First-principles data

When the Mo_Nb defect in RbB₂NbO₆ (space group Pmn2₁) (1-in-4 replacement) is calculated with PBEsol+SOC, the net spin moment of the cell is 0.997 μB, the largest spin moment on one atom is 0.792 μB and the largest orbital moment on one atom, in size is 0.058 μB.
We ran HLE16 on In₂Ga₃PAs₄ (space group Imm2) and found that its mean electron effective mass is 0.04 m_e.
We ran PBEsol on a (010)-oriented film of NbPd₂ (thickness ~10 Å, Ag replacing the outermost Pd atoms) and found that its theoretical band gap is 0.00 eV.
We ran PBEsol on a neutral Te vacancy (site 2 of 2) in a sheet of Mo5Se8Te2 (30-atom cell, from the pure elements) and found that its formation energy is 2.22 eV.
When ScZrRu2 (space group Fm-3m) is calculated with SevenNet-0 (machine-learned potential), the formation energy is -0.66 eV/atom.
We ran PET-OMat-S (machine-learned potential) on the Ti₃MoC₄ (010) surface (space group C2/m) (4.6 Å thin film) and found that its surface energy is 3.27 J/m2.
We ran revTPSS on the Sc_La defect in La₂W₃O₁₂ (space group C2/c) (1-in-4 replacement) (remark: doubtful: it includes the strain energy of another functional's geometry) and found that its substitution energy is 1.45 eV.
We ran PET-MAD-S 1.6 (machine-learned potential) on Mo4Rh5Zn (space group P4/mmm) (remark: without LO-TO splitting) and found that its highest zone-center phonon frequency is 239 cm-1.
We ran SG4 on the (110) surface of Au13Cu2 (space group P-1) (7.9 Å film) (remark: doubtful: it includes the strain energy of another functional's geometry) and found that its surface energy is 1.30 J/m2.
When a neutral As vacancy (site 2 of 2) in La5As4Sb (space group Immm) (50-atom cell, from the pure elements) is calculated with SevenNet-0 (machine-learned potential), the formation energy is 2.88 eV.
We ran optB88-vdW on the Ba₃Se₂Po (112̄0) surface (space group P3̄m1) (9.5 Å thin film) (remark: doubtful: it includes the strain energy of another functional's geometry) and found that its surface energy is 0.67 J/m2.
When ScHfP₂ (space group I4₁/amd) is calculated with LDA, the density of states within about 0.2 eV of the Fermi level is 0.341 states/eV per atom.
When the SnC (112̄0) surface (space group R3̄m) (7.1 Å thin film) is calculated with r2SCAN, the work function is 4.05 eV.
When the CaRuIrSi₂ (100) surface (space group I4̄m2) (6.2 Å thin film) is calculated with r2SCAN, the surface energy is 2.08 J/m2.
When the (010) surface of GdTaO4 (space group P2/c) (5.5 Å film) is calculated with HISS, the largest spin moment on one atom is 6.915 μB.
We ran r2SCAN on LiMgPdSn (space group F-43m) and found that its density of states within about 0.2 eV of the Fermi level is 0.258 states/eV per atom and its mean Fermi velocity is 10.17 10⁵ m/s.